DFT (r2SCAN) run on Li2GaRhTi2O8 [P43212] finished: volumetric mass density = 4.70 g/cm3, ΔE vs. competing phases = 19 meV/atom, cohesive energy Ec = 5.58 eV per atom
DFT (r2SCAN) run on KSc21Zr4As20Te10 [C2/m] finished: shear modulus μ = 18 GPa, modulus of elasticity in tension = 45 GPa